{"formula": "silanol-terminated SiO2 (α-cristobalite, (101) face) with 4.9 single ≡Si–OH sites per nm²", "case": "O atom (in C4H13N2O3Si; bonded to O and Si) of the adsorbed product of the step O-SiH(NMe2)2* + O3 → O-Si(NMe2)2(OOOH)* (earlier: SiH(NMe2)3 binds at O-H and loses NMe2 as HNMe2), θ = 0.61 nm⁻²", "xc": "r²SCAN ΔSCF on r²SCAN+rVV10 geometries", "remark": "not checked against measurements; the product may have lower forms", "O 1s core-level shift in the initial-state approximation (referenced to O bonded to O in gas-phase O3) [eV]": -1.44}